DFT results

* Sc₂ZrPd in P4/mmm, -0.5% biaxial strain parallel to (001): PBEsol mean carrier speed at the Fermi energy 3.005 10⁵ m/s, elastic strain energy 0.357 meV atom⁻¹, average in-plane normal stress (+ tensile, − compressive) -0.689 GPa
* InBi₂ in P6/mmm: PBEsol (remark: doubtful) mean carrier speed at the Fermi energy 10.39 10⁵ m/s
* BaPbAsCl in Pmm2: LDA (VWN) (remark: doubtful) mean carrier speed at the Fermi energy 3.779 10⁵ m/s
* CuAg in Pmma: PBEsol (remark: doubtful) mean carrier speed at the Fermi energy 9.368 10⁵ m/s
* AsAlNSb in P3m1, on the lattice of InAlNSb: BEEF-vdW (remark: doubtful) mean carrier speed at the Fermi energy 7.045 10⁵ m/s
* Hf2Sn in I4/mmm: HSE06 mean carrier speed at the Fermi energy 4.439 10⁵ m/s
* ordered Hf₀.₅Zr₀.₅N in P6̄m2: HSE06 (remark: doubtful) mean carrier speed at the Fermi energy 6.968 10⁵ m/s
* MgSc2Fe in P4/mmm, -1% biaxial strain in the (001) plane: PBEsol (remark: doubtful) mean carrier speed at the Fermi energy 3.349 10⁵ m/s
* B11 TiAg: HSE06 (remark: doubtful) mean carrier speed at the Fermi energy 5.516 10⁵ m/s
* W3In in P4/mmm: HISS (remark: doubtful) mean carrier speed at the Fermi energy 5.257 10⁵ m/s
* GaSnBi₂ in Fm3̄m: LDA (VWN) (remark: doubtful) mean carrier speed at the Fermi energy 9.161 10⁵ m/s
* ZrV₂ in P6/mmm: PBEsol (remark: doubtful) mean carrier speed at the Fermi energy 2.505 10⁵ m/s
* Sr₃Ga in P4/mmm: r2SCAN+D3(BJ) (remark: doubtful) mean carrier speed at the Fermi energy 3.726 10⁵ m/s
* Ag₂AuSn in P3m1: LDA (remark: doubtful) mean carrier speed at the Fermi energy 10.81 10⁵ m/s
* VRh₃ in Pm3̄m, +1.6% biaxial strain parallel to (001): HSE06 mean carrier speed at the Fermi energy 7.245 10⁵ m/s
* alpha-Ta2C in P-3m1, -1.5% biaxial strain in the (10-10) plane: LDA (remark: doubtful) mean carrier speed at the Fermi energy 3.905 10⁵ m/s
* PtGe in P63/mmc, on the lattice of ZrGe: r²SCAN (remark: doubtful) mean carrier speed at the Fermi energy 6.877 10⁵ m/s
* CrHf₂Pd in Fm3̄m: TASK (remark: doubtful) mean carrier speed at the Fermi energy 3.222 10⁵ m/s
* Ba₂IrAu in R3m, -2.4% biaxial strain parallel to (0001): LDA mean carrier speed at the Fermi energy 2.411 10⁵ m/s, elastic strain energy 16.35 meV atom⁻¹, average in-plane normal stress (+ tensile, − compressive) -3.250 GPa
* Ta₂MnIn in P4/mmm: vdW-DF2 (remark: doubtful) mean carrier speed at the Fermi energy 3.284 10⁵ m/s
* NbAu₂ in P6/mmm, -1.5% biaxial strain parallel to (112̄0): r²SCAN (remark: doubtful) mean carrier speed at the Fermi energy 6.161 10⁵ m/s
* AgInSeTe in R3m, +2.4% biaxial strain parallel to (0001): r²SCAN (remark: doubtful) mean carrier speed at the Fermi energy 3.261 10⁵ m/s
* VHg in P2₁/m: r²SCAN mean carrier speed at the Fermi energy 3.177 10⁵ m/s
* triniobium aluminide in P4/mmm, shear strain of +4.5% between the [110] and [001] directions: AM05 (remark: doubtful) mean carrier speed at the Fermi energy 3.428 10⁵ m/s
* MnPd in P4/mmm, at a pressure of 12 GPa: PBEsol (remark: not the ground state) mean carrier speed at the Fermi energy 5.046 10⁵ m/s, spin polarization around the Fermi energy -46.67 %, maximum local spin moment 3.633 μ_B [observed: MnPd (CuAuI type, P4/mmm) at ambient pressure: ordered moment = 4.4 μB (for Mn, 298 K, neutron diffraction)]
* MgNbPt₂ in P4/mmm: SCAN+rVV10 (remark: doubtful) mean carrier speed at the Fermi energy 6.667 10⁵ m/s
* NbZrN₂ in P6̄m2, lattice parameters set to HfZrN₂ values: PBEsol (remark: doubtful) mean carrier speed at the Fermi energy 4.107 10⁵ m/s
* PuNi₃ in Pm3̄m: AM05 mean carrier speed at the Fermi energy 0.939 10⁵ m/s
* AgPd2Zn in Fm-3m: SCAN (remark: doubtful) mean carrier speed at the Fermi energy 9.346 10⁵ m/s
* V₂AuAl in I4/mmm: vdW-DF3-opt1 (remark: doubtful) mean carrier speed at the Fermi energy 3.335 10⁵ m/s
* TaMoW₂ in Fm3̄m: r²SCAN (remark: doubtful) mean carrier speed at the Fermi energy 8.276 10⁵ m/s
* sulfur in Pm3̄m: vdW-DF3-opt1 (remark: doubtful) mean carrier speed at the Fermi energy 14.98 10⁵ m/s